Compound, Symmetry, Case, Method, Remark, Result
PtNi, Pmmn, -2% uniaxial strain along [001], PBEsol, -, a-axis length 2.674 Å; lattice constant b 3.736 Å; cell length c 5.145 Å; D_calc 16.39 g/cm^3; avg. NN distance r_NN 2.480 Å; smallest first-neighbour distance of platinum 2.480 Å
NiBeMg5S8, Immm, -, TASK, doubtful, conduction-band effective mass 0.60 m₀
TaBiBa2O6, C2/m, "under biaxial strain of +3% in the (010) plane, other dimensions fixed", PBEsol, doubtful: two programs disagree under PBEsol, strain energy per atom 24.41 meV atom⁻¹
Tl2SrZn2S4, C2/m, -, PBEsol, -, bulk modulus 30 GPa